DFT results

Hf4InC3 in P63/mmc; DFT (r2SCAN); shortest Hf–C distance: 2.22 angstrom; shortest Hf–In distance: 3.14 angstrom